Q: What does r2SCAN+rVV10 give for an individual In atom on the (110) surface of Nb?
A: The nearest-neighbor Nb distance at the lowest-energy site is 2.86 Å, the height above the topmost atom of the clean surface at the most stable adsorption site is 2.27 Å, the Bader charge in the most favourable adsorption site is -0.14 e and the unsigned Hirshfeld spin moment of the adatom in its ground-state adsorption site is 0.00 μB.